GaPO4 (I-4) by r2SCAN (remark: without LO-TO splitting) -> ω_max(Γ) 1063 cm^-1
Ge3Si3N8 (C2) by LDA (remark: without LO-TO splitting) -> ω_max(Γ) 926 cm^-1
Nb2S5 (Pmmn) by r2SCAN (remark: without LO-TO splitting) -> ω_max(Γ) 564 cm^-1
PbGeSi2O8 (C2) by SevenNet-0 (machine-learned potential) (remark: without LO-TO splitting) -> ω_max(Γ) 1017 cm^-1